Formula, Space group, System, Method, Result
ZrSi3O8, #5, -, PBE+rVV10L+U, mean electron effective mass 0.64 electron masses
MgAlCH, P4/mmm, -1.5% uniaxial strain along [110], DFT-r2SCAN, calculated band gap 0.0 eV
bismuth antimonide, #160, -, MACE-MPA-0 (machine-learned potential), shear modulus (Hill average) 12.38 GPa; Young's modulus (Hill average) 33.00 GPa; energy relative to the P21/m structure -14.97 meV/atom
ordered AlSe0.75S0.25, #156, biaxially strained by +2.4% in the (0001) plane, PBE+D3(BJ), volume 25 Å³ per atom